compound; symmetry; functional; result
Ti2FePdPt2Al2; P-4m2; DFT-r2SCAN; B_0 186 GPa
monoclinic Ba3Rh4In2; C2/m; DFT-r2SCAN; "minimum Rh–Rh interatomic distance 2.66 Å; first-neighbor distance r(Rh–In) 2.68 Å; first-neighbor distance r(Ba–Rh) 3.10 Å"
TiTa2Be9; R-3m; DFT-r2SCAN; "average Ti Bader charge 1.26 e; average Ta Bader charge 0.03 e; average Be Bader charge -0.15 e"
Mg3Sb2; Ia-3; r2SCAN+rVV10 shifted to the HSE06 gap; "α_dir(589 nm) 0.0098 per μm; photovoltaic efficiency limit of a 0.5 μm film from direct optical transitions 9.4 %"